When AlCl3* → AlCl2* + Cl* on Rh(100) is calculated with r²SCAN+rVV10//rev-vdW-DF2 (remark: this method puts whole depositions too far uphill), the surface reaction energy ΔE, each adsorbate in its own cell is -0.52 eV.